DFT results

PBEsol gives rhombohedral La₂Rh₃Au [R3̄m] a bulk modulus of 145 GPa.
PBEsol predicts that MgPt2In [Cmcm] has a bulk modulus of 153 GPa.